{"compound": "tetragonal Ca2BaP2", "space_group": "I4/mmm, No. 139", "method": "DFT-HSE06", "computed min. direct gap [eV]": 1.11}
{"compound": "Ca2CoWO6", "space_group": "P21/c", "method": "r2SCAN+U", "calculated density [g/cm³]": 5.97, "formation energy ΔEcp relative to the most competing phases [meV per atom]": -11}
{"compound": "monoclinic Mn3BaO4", "space_group": "P21/m, No. 11", "method": "r2SCAN+U", "E(lowest non-FM order) − E(FM) [meV per magnetic atom]": -126}
{"compound": "tetragonal Ir2TaZr", "space_group": "P4/mmm, No. 123", "method": "DFT-PBE", "computed band gap Eg [eV]": 0.0}
{"compound": "trigonal La2C", "space_group": "P-3m1, No. 164", "method": "r2SCAN+rVV10", "calculated density [g/cm³]": 5.88, "atomization energy per atom [eV per atom]": 5.61, "density of states at the Fermi energy [per eV per atom]": 0.552}
{"compound": "rhombohedral CuB6S3", "space_group": "R-3, No. 148", "method": "DFT-PBE", "calculated density [g/cm³]": 3.06, "formation energy ΔEcp relative to the most competing phases [meV per atom]": 104, "atomization energy per atom [eV per atom]": 5.16}
{"compound": "Ba2Pb(OH)6", "space_group": "R-3", "method": "DFT-HSE06", "computed band gap Eg [eV]": 4.0}
{"compound": "monoclinic RbB2F7", "space_group": "C2, No. 5", "method": "r2SCAN0", "computed band gap Eg [eV]": 11.3}
{"compound": "trigonal V2TiC3", "space_group": "P-3m1, No. 164", "method": "DFT-r2SCAN", "K0 [GPa]": 302}
{"compound": "orthorhombic Bi2ZnSr2", "space_group": "Pmmn, No. 59", "method": "r2SCAN+rVV10", "K0 [GPa]": 36}
{"compound": "monoclinic Sn2Cs4S5", "space_group": "Cm, No. 8", "method": "DFT-r2SCAN", "cell volume per atom [Å^3/atom]": 40}
{"compound": "Cr3O5", "space_group": "P-1", "method": "r2SCAN+U", "calculated density [g/cm³]": 5.01, "formation energy ΔEcp relative to the most competing phases [meV per atom]": 60, "density of states at the Fermi energy [per eV per atom]": 0.31}
{"compound": "rhombohedral NiTi2As", "space_group": "R3m, No. 160", "method": "DFT-PBE", "cell volume per atom [Å^3/atom]": 16}
{"compound": "monoclinic Cu2SmO4", "space_group": "C2/c, No. 15", "method": "DFT-PBE", "cell volume per atom [Å^3/atom]": 12}
{"compound": "triclinic SeOCl2", "space_group": "P-1, No. 2", "method": "r2SCAN+D4", "cell volume per atom [Å^3/atom]": 25}
{"compound": "normal spinel dimagnesium titanate", "method": "DFT-r2SCAN", "calculated density [g/cm³]": 3.62, "formation energy ΔEcp relative to the most competing phases [meV per atom]": 0, "atomization energy per atom [eV per atom]": 5.95, "measured": "density 3.52 g/cm³ (single crystal, synthetic octahedral crystals, specific gravity)"}